Calculated properties

r2SCAN+rVV10 run on chalcopyrite copper gallium telluride, (101) surface, Cu termination above Te, from the bulk band edges finished: electron affinity = 3.96 eV
r2SCAN+U run on zinc indium vanadium fluoride ZnInVF6 in C2, monoclinic, (001) surface, a half layer of In termination above 3 F, from the bulk band edges finished: electron affinity = 4.12 eV
HSE06 run on ordered Mg0.4Cd0.2Zn0.4Te in I-4m2, tetragonal, (1110) surface, Mg2CdZn2Te5 termination above Mg2CdZn2Te5, from the bulk band edges finished: electron affinity = 3.52 eV
r2SCAN+U run on CaFeGe2O6 in C2/c, (010) surface, ending in 2 O over Ca, from the bulk band edges finished: electron affinity = 3.57 eV
HSE06 run on barium zinc oxide BaZn2O3 in Immm, orthorhombic, (001) surface, Zn termination above O, from the bulk band edges finished: electron affinity = 2.25 eV
HSE06 run on Tb3Si2S8I in C2/c, monoclinic, (001) surface, Si termination above S, from the bulk band edges (remark: 4f levels left out) finished: electron affinity = 3.76 eV
HSE06 run on Ca3MnFe2O8 in P21, (100) surface, ending in half a plane of O over O, from the bulk band edges finished: electron affinity = 3.71 eV
r2SCAN run on barium strontium iridium oxide Ba3SrIrO6 in R-3c, rhombohedral, (10-11) surface, O termination above BaSr, from the bulk band edges finished: electron affinity = 1.79 eV
HSE06 run on Y2CrO6 in C2/c, (001) surface, ending in YO over O, from the bulk band edges finished: electron affinity = 3.73 eV
HSE06 run on MoSbOF9 in P21/c, monoclinic, (001) surface, a half layer of F termination above a half layer of F and O, from the bulk band edges finished: electron affinity = 6.06 eV
r2SCAN+rVV10 run on C6H15NO8 in P21, (001) surface, ending in H (out of CH) over H, N, half a plane of H, half a plane of H, H, C, C (out of CH) and H2O, from the bulk band edges finished: electron affinity = -0.29 eV
r2SCAN run on barium aluminum sulfide BaAl4S7 in Pmn21, orthorhombic, (010) surface, BaS3 termination above 2 Al, from the bulk band edges finished: electron affinity = 2.83 eV
r2SCAN run on sodium copper zirconium fluoride NaCuZr2F11 in P-1, triclinic, (001) surface, a half layer of Na termination above F, from the bulk band edges finished: electron affinity = 5.72 eV
HSE06 run on ordered Mg0.5Zn0.5O in P3m1, trigonal, (11-20) surface, MgZnO2 termination above MgZnO2, from the bulk band edges finished: electron affinity = 2.71 eV
r2SCAN run on RhAsO4 in I41md, tetragonal, (101) surface, O termination above RhO2, from the bulk band edges finished: electron affinity = 6.45 eV
r2SCAN+rVV10 run on magnesium antimonide (Mg3Sb2) in P-3m1, trigonal, (01-11) surface, Sb termination above Mg, from the bulk band edges finished: electron affinity = 4.57 eV; vs experimental value: Mg3Sb2 (P-3m1): electron affinity 3 eV